Simulation summary

compound  space group  case  functional  remark  result
Sr2CaPtO6  P21/c  at 300 K  r²SCAN  -  κph 2.5 W/(m K); lattice thermal conductivity κ_pure of isotopically pure material 2.5 W/(m K); κph with boundary scattering for 100 nm grains 1.9 W/(m K); lattice component of thermal diffusivity 1.0 mm²/s; volumetric specific heat at constant volume 2.45 MJ/(m³ K); heat-capacity-weighted anharmonic linewidth (% of frequency) 3.0
huntite-type yttrium gallium borate  -  at 600 K  r²SCAN  -  κph 2.9 W/(m K); lattice thermal conductivity κ_pure of isotopically pure material 2.9 W/(m K); κph with boundary scattering for 100 nm grains 2.7 W/(m K); lattice component of thermal diffusivity 0.79 mm²/s; volumetric specific heat at constant volume 3.64 MJ/(m³ K); heat-capacity-weighted anharmonic linewidth (% of frequency) 4.1
V2O2(CN2)  P-3m1  at 300 K  r²SCAN  -  κph 10 W/(m K); lattice thermal conductivity κ_pure of isotopically pure material 10 W/(m K); κph with boundary scattering for 100 nm grains 8.1 W/(m K); lattice component of thermal diffusivity 3.7 mm²/s; volumetric specific heat at constant volume 2.74 MJ/(m³ K); heat-capacity-weighted anharmonic linewidth (% of frequency) 1.4
VSiO3  C2/c  at 300 K  r2SCAN+U  -  κph 20 W/(m K); lattice thermal conductivity κ_pure of isotopically pure material 20 W/(m K); κph with boundary scattering for 100 nm grains 11 W/(m K); lattice component of thermal diffusivity 7.7 mm²/s; volumetric specific heat at constant volume 2.59 MJ/(m³ K); heat-capacity-weighted anharmonic linewidth (% of frequency) 0.70
Ag2BeSnS4  I-42m  at 300 K  r²SCAN  -  κph 1.1 W/(m K); lattice thermal conductivity κ_pure of isotopically pure material 1.1 W/(m K); κph with boundary scattering for 100 nm grains 0.91 W/(m K); lattice component of thermal diffusivity 0.64 mm²/s; volumetric specific heat at constant volume 1.74 MJ/(m³ K); heat-capacity-weighted anharmonic linewidth (% of frequency) 5.3
Er2OS2  P21/c  at 600 K  r²SCAN  -  κph 2.0 W/(m K); lattice thermal conductivity κ_pure of isotopically pure material 2.0 W/(m K); κph with boundary scattering for 100 nm grains 1.6 W/(m K); lattice component of thermal diffusivity 0.91 mm²/s; volumetric specific heat at constant volume 2.15 MJ/(m³ K); heat-capacity-weighted anharmonic linewidth (% of frequency) 3.4
sulvanite-type Cu3VTe4  P-43m  at 300 K  r2SCAN+rVV10  -  κph 6.8 W/(m K); lattice thermal conductivity κ_pure of isotopically pure material 7.0 W/(m K); κph with boundary scattering for 100 nm grains 3.2 W/(m K); lattice component of thermal diffusivity 4.3 mm²/s; volumetric specific heat at constant volume 1.57 MJ/(m³ K); heat-capacity-weighted anharmonic linewidth (% of frequency) 0.76
FeScIrO6  P-31c  at 300 K  r2SCAN+U  -  κph 5.4 W/(m K); lattice thermal conductivity κ_pure of isotopically pure material 5.4 W/(m K); κph with boundary scattering for 100 nm grains 3.7 W/(m K); lattice component of thermal diffusivity 1.9 mm²/s; volumetric specific heat at constant volume 2.89 MJ/(m³ K); heat-capacity-weighted anharmonic linewidth (% of frequency) 2.1
Ho(OH)2Cl  P21/m  at 300 K  r2SCAN+rVV10  -  κL,a 5.0 W/(m K); κL,b 7.9 W/(m K); lattice thermal conductivity along the c axis 3.5 W/(m K)
BaBiO(AsO4)  P-1  at 300 K  r²SCAN  -  κph 2.4 W/(m K); lattice thermal conductivity κ_pure of isotopically pure material 2.4 W/(m K); κph with boundary scattering for 100 nm grains 1.8 W/(m K); lattice component of thermal diffusivity 1.3 mm²/s; volumetric specific heat at constant volume 1.90 MJ/(m³ K); heat-capacity-weighted anharmonic linewidth (% of frequency) 3.0
SiS2-type beryllium diiodide  -  at 600 K  r2SCAN+rVV10  -  lattice thermal conductivity along the c axis 1.6 W/(m K)
CaMo2O4  Pmmn  at 600 K  r2SCAN+U  -  κL,a 4.8 W/(m K); κL,b 3.1 W/(m K); lattice thermal conductivity along the c axis 6.9 W/(m K)
BeB2C2  Pmmn  at 300 K  r²SCAN  -  κph 120 W/(m K); lattice thermal conductivity κ_pure of isotopically pure material 130 W/(m K); κph with boundary scattering for 100 nm grains 50 W/(m K); lattice component of thermal diffusivity 52 mm²/s; volumetric specific heat at constant volume 2.37 MJ/(m³ K); heat-capacity-weighted anharmonic linewidth (% of frequency) 0.43
lutetium disilicate  C2/m  at 600 K  r²SCAN  -  κL,a 5.2 W/(m K); κL,b 3.4 W/(m K); lattice thermal conductivity along the c axis 4.4 W/(m K)
CaGa2Se2S2  Cccm  at 300 K  r²SCAN  -  κL,a 2.5 W/(m K); κL,b 1.1 W/(m K); lattice thermal conductivity along the c axis 0.89 W/(m K)
Ca3WO6  R-3  at 300 K  r²SCAN  -  κph 6.5 W/(m K); lattice thermal conductivity κ_pure of isotopically pure material 6.6 W/(m K); κph with boundary scattering for 100 nm grains 4.0 W/(m K); lattice component of thermal diffusivity 2.8 mm²/s; volumetric specific heat at constant volume 2.33 MJ/(m³ K); heat-capacity-weighted anharmonic linewidth (% of frequency) 1.8
La2SiO4Te  Pbcm  at 600 K  r²SCAN  -  κph 1.4 W/(m K); lattice thermal conductivity κ_pure of isotopically pure material 1.4 W/(m K); κph with boundary scattering for 100 nm grains 1.3 W/(m K); lattice component of thermal diffusivity 0.62 mm²/s; volumetric specific heat at constant volume 2.26 MJ/(m³ K); heat-capacity-weighted anharmonic linewidth (% of frequency) 3.4
Mg4MnO5  C2/m  at 300 K  r2SCAN+U  -  κL,a 17 W/(m K); κL,b 22 W/(m K); lattice thermal conductivity along the c axis 14 W/(m K)
Ba3PdSn2O9  P-3m1  at 300 K  r²SCAN  -  κL,a 2.9 W/(m K); κL,b 2.9 W/(m K); lattice thermal conductivity along the c axis 2.1 W/(m K)
FeAsP  Pmn21  at 300 K  r²SCAN  -  κph 42 W/(m K); lattice thermal conductivity κ_pure of isotopically pure material 42 W/(m K); κph with boundary scattering for 100 nm grains 24 W/(m K); lattice component of thermal diffusivity 16 mm²/s; volumetric specific heat at constant volume 2.57 MJ/(m³ K); heat-capacity-weighted anharmonic linewidth (% of frequency) 0.26
AgPtIrO6  P-31c  at 600 K  r²SCAN  metallic, and in good metals electrons carry most of the heat; the lattice part leaves out scattering by electrons, so may be too high  κL,a 6.0 W/(m K); κL,b 6.0 W/(m K); lattice thermal conductivity along the c axis 1.8 W/(m K)
Sr2Pd3O8  R-3m  at 300 K  r²SCAN  -  κph 19 W/(m K); lattice thermal conductivity κ_pure of isotopically pure material 20 W/(m K); κph with boundary scattering for 100 nm grains 10 W/(m K); lattice component of thermal diffusivity 8.5 mm²/s; volumetric specific heat at constant volume 2.26 MJ/(m³ K); heat-capacity-weighted anharmonic linewidth (% of frequency) 0.69
Ba4Mn3ZrO12  R-3m  at 300 K  r2SCAN+U  -  κph 5.4 W/(m K); lattice thermal conductivity κ_pure of isotopically pure material 5.5 W/(m K); κph with boundary scattering for 100 nm grains 3.8 W/(m K); lattice component of thermal diffusivity 2.2 mm²/s; volumetric specific heat at constant volume 2.45 MJ/(m³ K); heat-capacity-weighted anharmonic linewidth (% of frequency) 1.4
BaSi7P10  P1  at 600 K  r²SCAN  -  κph 2.3 W/(m K); lattice thermal conductivity κ_pure of isotopically pure material 2.3 W/(m K); κph with boundary scattering for 100 nm grains 1.6 W/(m K); lattice component of thermal diffusivity 1.2 mm²/s; volumetric specific heat at constant volume 1.90 MJ/(m³ K); heat-capacity-weighted anharmonic linewidth (% of frequency) 1.5